Q: What does PBEsol give for neutral antisite Rh on the Ir sublattice (next to 8 Co and 4 Ni) in NiCo<sub>4</sub>RhIr<sub>2</sub> [P4/mmm] (32-atom cell, from the pure elements)?
A: The formation energy is 0.15 eV.